DFT results

At the r²SCAN+rVV10//rev-vdW-DF2 level, the H-transfer step AlH(N(CH₃)₃)* → Al(N(CH₃)₃)* + H* on the Al-terminated NiAl(100) surface (remark: the same calculation in rev-vdW-DF2 missed its lab check) shows an activation energy (Ea) relative to the adsorbed reactant state of 0.39 eV.
At the optB88-vdW//rev-vdW-DF2 level, SiH₃N(CH₃)₂* ⟶ SiH₂N(CH₃)₂* + H* on a 5.1 nm⁻² F-precovered, Si-terminated PtSi(011) surface (b < a < c) (1.58 nm² cell) (remark: the same calculation in rev-vdW-DF2 missed its lab check on clean surfaces' barriers; the surface itself rearranges; the layer rearranges into a higher form than its reference, and a lower one may exist; DFT didn't follow the whole path) shows an activation energy (Ea) relative to the adsorbed reactant state of 0.43 eV and an ETS(covered) − ETS(clean), both relative to the gas phase of 0.65 eV.
According to optB88-vdW//rev-vdW-DF2, SiHCl₃* → SiCl₃* + H* on Si-terminated Mo₃Si(110) with 8.9 Si/nm² preadsorbed (1.35 nm² cell) (remark: the same calculation in rev-vdW-DF2 missed its lab check on clean surfaces' barriers) has an activation energy (Ea) relative to the adsorbed reactant state of 0.50 eV and an apparent activation energy relative to the gas-phase reactant of -0.10 eV.
According to optB88-vdW//rev-vdW-DF2, Ru(dmbd)(CO)₃* → Ru(CH₃C(CH₂)C(CH₂)CH₂)(CO)₃* + H* on Ru(10-15) with 5.9 NH nm⁻² preadsorbed (1.69 nm² cell, dmbd: 2,3-dimethylbutadiene) (remark: the same calculation in rev-vdW-DF2 missed its lab check on clean surfaces' barriers; the layer rearranges into a higher form than its reference, and a lower one may exist; an adsorbed state may be short-lived; the barrier may be far too high, as the path may not begin at the reactant's lowest pose; the search may have missed a lower arrangement of the layer; further bonds break past the saddle) has an activation energy (Ea) relative to the adsorbed reactant state of 0.48 eV.